DFT results

r²SCAN+rVV10 with HSE06 band edges run on LuTaO4(11-1)/CuSbS2(001) heterojunction finished: barrier height for holes going from LuTaO4 to CuSbS2 = -3.08 eV, barrier height for electrons going from CuSbS2 to LuTaO4 = 0.987 eV
r²SCAN+rVV10 run on Fd-3m MgAl2O4(110) on F-43m BP(110) finished: W_sep = 1.57 J/m2, shortest film–substrate distance = 1.45 Å, interfacial dipole energy = -1.37 eV
r²SCAN+rVV10 run on Pd(111) on SrF2(110) (fluorite structure) finished: interfacial distance = 2.59 Å
r²SCAN+rVV10 with HSE06 band edges run on Cu(110)/1L-InSe contact (remark: this method failed a lab check: a barrier's change between two contacts, against spectra) finished: Schottky barrier height for electrons = 0.143 eV, Schottky barrier height for holes = 2.27 eV
r²SCAN+rVV10 run on Rh(111)/NiGe(001) interface, coincidence cell 2 finished: W_sep = 3.44 J/m2, shortest film–substrate distance = 2.29 Å, contact potential = 0.695 eV
r²SCAN+rVV10 run on TaB2(10-11)/YF3(010) interface finished: shortest film–substrate distance = 2.29 Å, interfacial dipole energy = 1.18 eV
HSE06 + SOC run on Si0.6875Ge0.3125/Si0.5625Ge0.4375 on Si(110) finished: barrier height for electrons going from Si0.6875Ge0.3125 to Si0.5625Ge0.4375 = 0.0343 eV, barrier height for holes going from Si0.6875Ge0.3125 to Si0.5625Ge0.4375 = -0.130 eV, theoretical band gap Eg of Si0.6875Ge0.3125 = 0.848 eV, theoretical band gap Eg of Si0.5625Ge0.4375 = 0.752 eV
r²SCAN+rVV10 run on NbO(100)/HfGe2(010) interface finished: W_sep = 3.48 J/m2, shortest film–substrate distance = 2.66 Å, contact potential = -1.93 eV
r²SCAN run on Mo5Nb3 (Im-3m, cubic), partner: Ru(0001), face: (1 1 0) finished: r2SCAN work of adhesion to Ru(0001) = 4.84 J/m2, wetting ratio with the ruthenium (0001) surface calculated using the r²SCAN meta-GGA = 0.861
r²SCAN+rVV10 with HSE06 band edges run on SrTiO3(100)/BaS(100) heterojunction finished: barrier height for holes going from SrTiO3 to BaS = -1.46 eV, barrier height for electrons going from BaS to SrTiO3 = -1.18 eV
r²SCAN+rVV10 with HSE06 band edges run on Ag2BaSnSe4(010) covered by Nb(110) (remark: this method failed a lab check: a barrier's change between two metals on one substrate) finished: Schottky barrier height for electrons = 0.772 eV, Schottky barrier height for holes = 0.100 eV
HSE06 + SOC run on Si0.46875Ge0.53125/Si0.59375Ge0.40625, strained to Si (001) finished: barrier height for electrons going from Si0.46875Ge0.53125 to Si0.59375Ge0.40625 = -0.0522 eV, barrier height for holes going from Si0.46875Ge0.53125 to Si0.59375Ge0.40625 = 0.125 eV, theoretical band gap Eg of Si0.46875Ge0.53125 = 0.758 eV, theoretical band gap Eg of Si0.59375Ge0.40625 = 0.831 eV
a dielectric-dependent hybrid + SOC run on Ba0.5Pb0.5Zr0.5Ti0.5O3/LaScO3 on LaScO3(001) finished: barrier height for holes going from Ba0.5Pb0.5Zr0.5Ti0.5O3 to LaScO3 = 0.596 eV, theoretical band gap Eg of Ba0.5Pb0.5Zr0.5Ti0.5O3 = 3.46 eV, theoretical band gap Eg of LaScO3 = 6.17 eV
r²SCAN+rVV10 with HSE06 band edges run on F-43m ErAuSn(100) on Fm-3m NaBr(100) (remark: 4f levels left out) finished: barrier height for holes going from ErAuSn to NaBr = 4.35 eV, barrier height for electrons going from NaBr to ErAuSn = -0.959 eV
a dielectric-dependent hybrid + SOC run on β-Al0.5In0.5GaO3/β-Ga2O3, strained to β-Al0.5In0.5GaO3 (010) (remark: this method failed a lab check: barrier for holes) finished: barrier height for holes going from β-Al0.5In0.5GaO3 to β-Ga2O3 = 0.131 eV
r²SCAN+rVV10 run on Ti5Si3(0001)/SrZn2As2(0001) interface finished: shortest film–substrate distance = 2.45 Å, interfacial dipole energy = -1.03 eV
r²SCAN+rVV10 run on Fm-3m Na2Se(110) on Fd-3m Ge(110), fit 2 finished: W_sep = 0.772 J/m2, shortest film–substrate distance = 2.50 Å, interfacial dipole energy = -1.51 eV
r²SCAN+rVV10 run on Ho(0001)/SrZn2P2(0001) interface finished: shortest film–substrate distance = 2.71 Å, interfacial dipole energy = -0.637 eV
r²SCAN with hybrid band edges run on GaN–amorphous Al2Mg2O5 interface (remark: a learned potential made the glass; this method failed a lab check: barrier for electrons) finished: conduction-band offset ΔEc (Al2Mg2O5 relative to GaN) = 1.88 eV
r²SCAN+rVV10 run on CaSO4(010)/AlF3(01-12) interface finished: W_sep = 0.928 J/m2, shortest film–substrate distance = 1.86 Å, interfacial dipole energy = -1.98 eV
r²SCAN+rVV10 run on Fm-3m Cu(100) on P-3m1 CaMg2Sb2(0001), fit 3 (remark: this method failed a lab check: work of separation) finished: W_sep = 1.42 J/m2
r²SCAN with HSE06 band edges run on Yb3Si5 contact on Ge(001) finished: Schottky barrier height for electrons = 0.249 eV, Schottky barrier height for holes = 0.404 eV
r²SCAN+rVV10 run on RuAl(100)/ZnSiAs2(100) interface finished: shortest film–substrate distance = 2.28 Å, interfacial dipole energy = -0.194 eV
r²SCAN run on IrGe on Ge(110) finished: interfacial energy = 0.696 J/m2
HSE06 + SOC run on Si0.1875Ge0.8125/Si0.15625Ge0.84375, strained to Si0.625Ge0.375 (001) finished: barrier height for electrons going from Si0.1875Ge0.8125 to Si0.15625Ge0.84375 = 0.0149 eV, barrier height for holes going from Si0.1875Ge0.8125 to Si0.15625Ge0.84375 = -0.0331 eV, theoretical band gap Eg of Si0.1875Ge0.8125 = 0.753 eV, theoretical band gap Eg of Si0.15625Ge0.84375 = 0.735 eV
r²SCAN+rVV10 with HSE06 band edges run on Bi2Te2Se(0001)/Bi2Te2S(0001) heterojunction finished: barrier height for holes going from Bi2Te2Se to Bi2Te2S = -0.0283 eV, barrier height for electrons going from Bi2Te2S to Bi2Te2Se = 0.0344 eV
r²SCAN run on cubic FeSbV finished: crystal density = 7.56 g/cc, E_compound − E_competing phases = 66 meV per atom, cohesive energy = 4.09 eV per atom, density of states at the Fermi level = 0.22 per eV per atom
r²SCAN+rVV10 with HSE06 band edges run on P42/mnm FeGa3(001) on F-43m CdS(110), fit 2 finished: barrier height for holes going from FeGa3 to CdS = 1.42 eV, barrier height for electrons going from CdS to FeGa3 = 0.232 eV
r²SCAN+rVV10 with HSE06 band edges run on MnF2(100)/TaON(100) heterojunction finished: barrier height for holes going from MnF2 to TaON = -0.308 eV, barrier height for electrons going from TaON to MnF2 = 1.43 eV
r²SCAN+rVV10 run on P6/mmm HfB2(10-11) on Fd-3m MgRh2O4(110) finished: shortest film–substrate distance = 1.40 Å, interfacial dipole energy = -0.0257 eV
HSE06 + SOC run on In0.25Al0.6875Ga0.0625As/In0.5Ga0.5As on InP(001) finished: barrier height for electrons going from In0.25Al0.6875Ga0.0625As to In0.5Ga0.5As = -0.749 eV, barrier height for holes going from In0.25Al0.6875Ga0.0625As to In0.5Ga0.5As = -0.299 eV, theoretical band gap Eg of In0.25Al0.6875Ga0.0625As = 1.70 eV, theoretical band gap Eg of In0.5Ga0.5As = 0.652 eV
r²SCAN+rVV10 run on Hf(0001)/CaS(100) interface (remark: this method failed a lab check: work of separation) finished: W_sep = 1.11 J/m2